HgS (P4_2/mnm, #136)
functional: r2SCAN meta-GGA
lattice parameter a: 7.213 Å
cell parameter along the c axis: 4.227 Å
ρ: 7.027 g/cm³
average nearest-neighbor distance: 2.518 Å
experiment: HgS (α (cinnabar), P3121): density = 8.187 g/cm³

ordered Sn0.2Ge0.1Si0.7 (Imm2, #44)
functional: r2SCAN meta-GGA
lattice parameter a: 4.003 Å
cell parameter along the b axis: 4.011 Å
cell parameter along the c axis: 28.58 Å
ρ: 3.666 g/cm³
average nearest-neighbor distance: 2.425 Å